Calculated properties

Compound  Space group  System  Functional  Result
Hf$_7$ZrO$_{16}$  P$\bar{1}$  niobium incorporated on the hafnium sublattice, Wyckoff position 2i (0.33, 0.09, 0.97), at the chemical potential limit that most favours the defect  r2SCAN with HSE06 band edges  formation energy for E$_F$ in the middle of the band gap -0.61 eV
ScCoIr$_2$B$_2$  Cmmm  -  r2SCAN meta-GGA  electric field gradient V$_{zz}$ at Ir 18.2 ×10²¹ V/m²; EFG asymmetry parameter η at the Ir site 0.71; abs(C$_Q$) for Ir 358 MHz; maximum iridium nuclear quadrupole resonance (NQR) frequency 194 MHz